Calculated properties

Compound  Space group  Theory  Bulk modulus [GPa]
LaZr2Sn  Cmcm  PET-OMat-S (machine-learned potential)  61
ZrCoBC  P4/nmm  SevenNet-0 (machine-learned potential)  228